Computed values

## Si0.5Ge0.5(100)-(2×1), with one H on each dimer atom, then modified (added HF: 0.8 per nm²), recoil ejection of GeH2 from the surface, kick along the outward normal to the group GeH2 as a whole, which has 1 Ge-Si and 1 Ge-Ge bonds to the surface and whose Ge lies 1.38 Å below the highest atom, 1.22 nm² cell at 0 K, one trajectory after a recoil of 5.391 eV
r²SCAN molecular dynamics results
potential energy change ΔV at 494.8 fs along the trajectory: 4.57 eV

## SiOCH, modeled as methylated amorphous SiO₂ with 2.8 Si-CH₃ and 1.4 OH per nm², reaction O-H* + SiPh(OMe)3 → O-SiPh(OMe)2* + MeOH (SiPh(OMe)3 = trimethoxy(phenyl)silane), 1.45 nm² periodic slab model
HSE06-D3(BJ)//r²SCAN+rVV10 results
remark: r2SCAN+rVV10 missed its lab check on barriers; one patch of a glass that a learned potential made; the slab may have a lower form
transition-state energy relative to the adsorbed state: 1.46 eV
TS energy relative to separated reactants: 0.17 eV

## SiBrI₃ on Si-terminated Mo₃Si(110)
rev-vdW-DF2 results
remark: this method missed its lab check
surface binding energy of the adsorbate, Eb (negative if bound): -2.49 eV
E_form using HBr, SiH₄, HI and H₂ gases as references: -5.23 eV

## Ru–CO bond cleavage in adsorbed Ru(CO), giving Ru* + CO*, on Ru(101̄1)
rev-vdW-DF2 results
remark: this method missed its lab check
forward barrier Ea,fwd, referenced to the adsorbed reactant: 0.18 eV

## the reaction Al(CH3CH(CH2)CH3)3F* + TiF3* → Al(CH3CH(CH2)CH3)2F* + Ti(CH3CH(CH2)CH3)F3* on Al-terminated Al3Ti(110)
optB88-vdW//rev-vdW-DF2 results
remark: the same calculation in rev-vdW-DF2 missed its lab check; the barrier may be too low, as DFT didn't follow the whole path
activation barrier from reactants adsorbed at infinite separation: 0.43 eV

## stack of MoSe2, WSe2 and WSe2 (bottom to top) in AbA BaB CbC stacking, stacking sequence read from the bottom up, capital letters denote anions, lattice-matched by strain
optB86b-vdW results
remark: not checked against measurements
interlayer spacing between layers 1 and 2 from the bottom (nearest atomic planes): 3.179 Å
interlayer spacing between layers 2 and 3 from the bottom (nearest atomic planes): 3.198 Å

## the gas-phase dissociative ionization e⁻ + CuCl(NH3) → Cu(NH3)⁺ + Cl + 2 e⁻
CCSD(T)//ωB97X-D3(BJ) results
remark: not checked against measurements
minimum energy thermochemically required for the reaction at 0 K: 10.79 eV

## a 4-atom Mg cluster on W(110), lowest heaped or upright form
r²SCAN+rVV10 results
shortest intracluster Mg–Mg distance: 3.03 Å
d_min to surface W: 2.79 Å
qB(cluster): 3.10 e
ms of the cluster (Hirshfeld, net): 0.0 Bohr magnetons
adhesion energy relative to the free cluster frozen in its supported geometry (positive = bound): 6.50 eV

## bare amorphous Al2O3, MoO2Cl2 adsorbed on a full inhibitor layer of (dimethylamino)trimethylsilane (bound by SiMe3(NMe2) → SiC4H12N* + CH3*; 0.9 per nm²), 1.11 nm² cell, gas at 10 Pa
transition-state theory on optB88-vdW//r²SCAN+rVV10 results
remark: not checked against measurements; one patch of a glass that a learned potential made; with estimated vibrations
base-10 logarithm of the equilibrium fractional coverage of the intact adsorbate at 400 °C, without reactions: -2.0

## In-Ga-Zn oxide (amorphous, 2:2:1 metal atomic ratio), Zn atom (bonded to 4 O; 3.60 Å from the defect) at interstitial H (charge -1; as H on metal; nearest metals In at 1.7 Å, Ga at 2.5 Å, Ga at 2.6 Å, Zn at 3.2 Å and Ga at 3.3 Å)
r2SCAN results
remark: such values missed their lab check; a learned potential made the glass; usually not the lowest form at this charge; includes a lasting rearrangement of the glass
nuclear quadrupole coupling constant C_Q of ⁶⁷Zn: -14.2 MHz
EFG tensor asymmetry: 0.66

## In-Ga-Zn oxide (amorphous, 10:1:1 metal atomic ratio), O atom (bonded to 3 In and 1 Ga; 3.40 Å from the defect) at interstitial H (charge -1; as H on metal; nearest metals In at 1.8 Å, In at 2.1 Å, In at 2.9 Å, In at 2.9 Å and In at 3.2 Å)
LAK on r²SCAN geometries results
remark: such values missed their lab check; a learned potential made the glass; usually not the lowest form at this charge
¹⁷O quadrupole coupling C_Q (eQV_zz/h): -0.70 MHz

## hydroxylated monoclinic HfO₂(001), with 7.6 bridging OH per nm², after replacing 5.7 OH per nm² by Br, in-plane supercell area: 1.05 nm2
r²SCAN+rVV10 results
vacuum level shift relative to the unmodified surface, referenced to the electrostatic potential deep in the slab: 1.48 eV

## one extra H2O molecule (intact or dissociated into two OH groups) in amorphous In-Ga-Zn-O (In:Ga:Zn = 2:1:3), at a site beside a void where it rests at charge 0 as two hydroxyls, with O bonded to Ga at 2.02 Å, In at 2.12 Å, and O bonded to Ga at 1.89 Å, Zn at 2.06 Å, In at 2.43 Å
HISS results
remark: a learned potential made the glass; not checked against measurements, and a related check on crystals missed; one site in one model
energy difference ΔE (two hydroxyls minus intact molecule): -0.74 eV

## HfCl₃(OCH₂CF₃)(g) dissociating to HfCl₃(g) and OCH₂CF₃(g)
ωB97M-V//ωB97X-D3(BJ) results
remark: not checked against measurements
energy required to break the bond at T = 0 K: 5.37 eV

## gaseous AgCl(CNMe), name: chloro(methyl isocyanide)silver
ωB97X-D3(BJ) results
distance between Ag and Cl: 2.281 Å
Ag–C interatomic distance (central atom to ligand): 2.036 Å
C-Ag-Cl bond angle: 180 deg

## N_O in amorphous In-Ga oxide (In:Ga = 2:1), average over sites
HSE06 (relaxed in HSE06) results
remark: a learned potential made the glass; not checked against measurements, and a related check on crystals missed; the RPA puts such levels lower in energy
trap depth Ec − Et (+1/-1): 0.57 eV

## zinc-blende CSi, zinc replacing silicon (Zn_Si), Δμi = 0 for all elements, relative to the elemental phases
r²SCAN with HSE06 band edges results
remark: not checked against measurements
formation energy ΔEf with the Fermi level at the center of the bandgap: 4.57 eV
most stable charge state with the Fermi level at midgap: -1 e

## amorphous InGaZnO4, Zn atom (bonded to 6 O; 3.73 Å from the defect) at interstitial H (charge -1; as a hydroxyl; nearest metals Zn at 2.3 Å, Ga at 2.3 Å, In at 2.6 Å, Ga at 2.7 Å and Ga at 3.2 Å)
LAK on r²SCAN geometries results
remark: such values missed their lab check; a learned potential made the glass; it may ionize in a larger cell; metals trap two of the electrons, and in HSE06 such forms are almost never as stable as charge +1; includes a lasting rearrangement of the glass
nuclear quadrupole coupling constant C_Q of ⁶⁷Zn: -20.8 MHz

## the gas-phase reaction HfCl3(NHiPr) → HfHCl3 + HN=CMe2
CCSD(T)//PBE0-D3(BJ) results
remark: not checked against measurements; the saddle lies below the separated products
one-step enthalpic barrier at 298 K: 157.9 kJ/mol

## MgO [Fm3̄m, No. 225], phosphorus replacing oxygen (P_O), charge +2, spin 1/2, about C2 symmetry, nucleus: O with 1 P at 1.74 Å and 4 Mg at 2.07 to 2.26 Å, 1.74 Å from the atom with the most spin
HSE06 results
remark: this charge is never the stable one
isotropic hyperfine parameter a for ¹⁷O: -2.53 MHz
anisotropic ¹⁷O hyperfine coupling constant b (A∥ = a + 2b): -7.69 MHz
¹⁷O quadrupolar coupling constant CQ: -8.84 MHz
asymmetry parameter of the electric-field-gradient (EFG) tensor: 0.02
net spin within the atom's Voronoi cell: 0.041 electrons
l = 0 projected spin population in the atom's PAW sphere: 0.001 electrons

## interstitial O in a non-crystalline In-Ga-Zn mixed oxide (In:Ga:Zn = 3:2:1 by moles of metal), at a site where it rests at charge 0 as a peroxide ion, with O bonded to Ga at 1.89 Å, Ga at 2.06 Å, and O bonded to Ga at 2.08 Å, In at 2.15 Å, In at 2.34 Å, Fermi level at the conduction band minimum, against ½O2
HISS results
remark: a learned potential made the glass; not checked against measurements, and a related check on crystals missed; one site in one model
formation energy at charge 0: 0.86 eV
formation energy at charge -2: -1.40 eV

## hydrogen interstitial embedded in the layer of an unsupported 1T-ZrS₂ monolayer
rev-vdW-DF2 results
stable charge state at midgap Fermi level: 1 e

## Cr single atom + V_Se(top) + V_Se(bottom), same column, in free-standing 1H-WSe₂ monolayer, at its adsorption site
r²SCAN+rVV10 results
Bader charge of Cr: 0.69 e
Hirshfeld magnetic moment of Cr: 4.14 Bohr magnetons
net magnetic moment (spin): 4 Bohr magnetons
r_min(Cr–W): 2.71 Å

## N2 adsorbed on bare Ge(100), with buckled dimers (p(2×2)), coverage 0.78 per nm², intact
HSE06-D3//r²SCAN+rVV10 results
remark: the same calculation in r2SCAN+rVV10 missed its lab check
adsorption energy, negative when adsorption is favourable: -0.18 eV

## pristine W(110) compared with an amorphous Si₃N₄ surface carrying 4.3 NH₂ and 4.3 NH groups per nm², initial uptake of (diisopropylamino)silane after the inhibitor (dimethylamino)trimethylsilane (100 Pa; a layer with a one-molecule gap in each cell wherever it stays), precursor pressure of 10 Pa
transition-state theory on r²SCAN+rVV10 (no better than guessing on published processes) results
remark: this method missed its lab check on sticking probabilities; first steps on ideal surfaces, not a film's selectivity; one patch of a glass that a learned potential made; the slab has a lower form; this approach missed its lab check on selectivity; uptake on Si3N4 may be too low; uptake on W(110) may be too high
orders of magnitude by which uptake on W(110) is faster than on Si₃N₄ at 150 °C: 12.6
orders of magnitude by which uptake on W(110) is faster than on Si₃N₄ at 250 °C: 11.4
orders of magnitude by which uptake on W(110) is faster than on Si₃N₄ at 350 °C: 10.6

## reaction CCHC* → CHC* + C* on Si-terminated HfSi(210) (axes b < c < a)
rev-vdW-DF2 results
remark: not checked against measurements; the surface itself rearranges
reaction energy at infinite separation of the adsorbed species: 1.07 eV

## bare TiN(100), reaction [C4H9S]* + Hf(NMe2)4 → NMe2* + [C4H9S]Hf(NMe2)3 (Hf(NMe2)4 = tetrakis(dimethylamido)hafnium) at a full inhibitor layer of butanethiol (bound by BuSH → C4H9S* + ½ H2; 5.6 per nm²), less one molecule per cell,, 1.78 nm² cell, gas at 10 Pa
transition-state theory on optB88-vdW//r²SCAN+rVV10 results
remark: not checked against measurements; from a constrained structure, not a true saddle; the reference layer relaxed to a lower form; with estimated vibrations
log10 of the probability of reaction per gas-surface collision at 250 °C: -37.1

## HfF₄(100) with one added HfF₄ unit, reaction Hf(NH3)* + 4 F* → HfF4(NH3)(g) at the added Hf atom (originally bonded to 6 F), in-plane supercell area: 1.52 nm2
rev-vdW-DF2//r²SCAN+rVV10 results
remark: not checked against measurements
E_des of the etch product: 1.87 eV

## otherwise H-covered Si(110), band of the wag of SiH2 bonded to Cl and Ge (one mode per cell) at the reacting site before the step SiH2Cl* → SiH* + HCl(g) (at two bonded surface atoms (Ge-SiH2Cl and Ge-H)), 1.3 nm² cell
r²SCAN+rVV10 results
harmonic normal-mode frequency: 802 cm-1
harmonic band position after H → D exchange: 598 cm-1

## an isolated pair of neutral Sr and Tl atoms, lowest electronic state found, head-on collision, by centre-of-mass energy
scalar-relativistic LDA results
remark: not checked against measurements
internuclear separation at closest approach for E = 300 eV: 0.977 Å
internuclear separation at closest approach for E = 1000 eV: 0.728 Å
internuclear separation at closest approach for E = 3000 eV: 0.528 Å

## initially bare Al(110), after adsorbing 6.7 Cl per nm², 0.90 nm² cell
r²SCAN+rVV10 results
remark: this method missed its lab check on level shifts
work function (WF): 5.15 eV
change in surface work function compared with the surface before modification: 0.97 eV

## interstitial H in a non-crystalline In-Ga-Zn mixed oxide (In:Ga:Zn = 5:1:6 by moles of metal), averaged across samples
r²SCAN + transition-state theory results
remark: a learned potential made the glass; the activation energy is too high, to judge by measurements
log₁₀(D / cm² s⁻¹) in charge state +1 at 100 °C: -15.9
log₁₀(D / cm² s⁻¹) in charge state +1 at 200 °C: -12.8
log₁₀(D / cm² s⁻¹) in charge state +1 at 300 °C: -10.8
log₁₀(D / cm² s⁻¹) in charge state +1 at 400 °C: -9.5